ordered Ba₀.₅Sr₀.₅In₂ (space group #187) was studied in DFT-r2SCAN, where its plasma energy ħω_p equals 0.94 eV, its Fermi velocity vF (rms) equals 4.20 ×10⁵ m/s, its resistivity–mean free path product (ρλ) equals 262 ×10⁻¹⁶ Ω m², its minimum plasma frequency equals 0.71 eV, its largest principal plasma frequency equals 1.04 eV and its ρλ product along the best axis equals 218 ×10⁻¹⁶ Ω m². IrRh₃Zn (space group #12) was studied in DFT-r2SCAN, where its plasma energy ħω_p equals 3.96 eV, its Fermi velocity vF (rms) equals 2.95 ×10⁵ m/s, its resistivity–mean free path product (ρλ) equals 10.5 ×10⁻¹⁶ Ω m², its minimum plasma frequency equals 2.58 eV, its largest principal plasma frequency equals 5.47 eV and its ρλ product along the best axis equals 5.92 ×10⁻¹⁶ Ω m². Within DFT-r2SCAN, FeRbS₃U (space group #63) is found to have a plasma energy ħω_p of 1.53 eV, a Fermi velocity vF (rms) of 2.59 ×10⁵ m/s, a resistivity–mean free path product (ρλ) of 56.6 ×10⁻¹⁶ Ω m², a minimum plasma frequency of 0.14 eV, a largest principal plasma frequency of 1.91 eV and a ρλ product along the best axis of 34.8 ×10⁻¹⁶ Ω m². AgBa₂Ge₄Pd₃ (space group #115) was studied in DFT-r2SCAN, where its plasma energy ħω_p equals 4.23 eV, its Fermi velocity vF (rms) equals 5.36 ×10⁵ m/s, its resistivity–mean free path product (ρλ) equals 15.7 ×10⁻¹⁶ Ω m², its minimum plasma frequency equals 2.79 eV, its largest principal plasma frequency equals 4.78 eV and its ρλ product along the best axis equals 12.1 ×10⁻¹⁶ Ω m². PrAg2Ge2 (space group I4/mmm) was studied in DFT-r2SCAN, where its plasma energy ħω_p equals 4.33 eV, its Fermi velocity vF (rms) equals 8.28 ×10⁵ m/s, its resistivity–mean free path product (ρλ) equals 22.5 ×10⁻¹⁶ Ω m², its minimum plasma frequency equals 3.88 eV, its largest principal plasma frequency equals 4.53 eV and its ρλ product along the best axis equals 22.1 ×10⁻¹⁶ Ω m². Ca₂GaPt (space group #160) was studied in r2SCAN+rVV10, where its plasma energy ħω_p equals 4.37 eV, its Fermi velocity vF (rms) equals 5.98 ×10⁵ m/s, its resistivity–mean free path product (ρλ) equals 16.5 ×10⁻¹⁶ Ω m², its minimum plasma frequency equals 4.14 eV, its largest principal plasma frequency equals 4.47 eV and its ρλ product along the best axis equals 15.9 ×10⁻¹⁶ Ω m². Within DFT-r2SCAN, CuHf₃Ni₂Zn₃ (space group #189) is found to have a plasma energy ħω_p of 3.76 eV, a Fermi velocity vF (rms) of 3.49 ×10⁵ m/s, a resistivity–mean free path product (ρλ) of 14.4 ×10⁻¹⁶ Ω m², a minimum plasma frequency of 2.62 eV, a largest principal plasma frequency of 5.36 eV and a ρλ product along the best axis of 7.54 ×10⁻¹⁶ Ω m². Bi₅La₈Sb (space group #82) was studied in r2SCAN+rVV10, where its plasma energy ħω_p equals 1.30 eV, its Fermi velocity vF (rms) equals 1.58 ×10⁵ m/s, its resistivity–mean free path product (ρλ) equals 53.6 ×10⁻¹⁶ Ω m², its minimum plasma frequency equals 1.24 eV, its largest principal plasma frequency equals 1.33 eV and its ρλ product along the best axis equals 50.8 ×10⁻¹⁶ Ω m².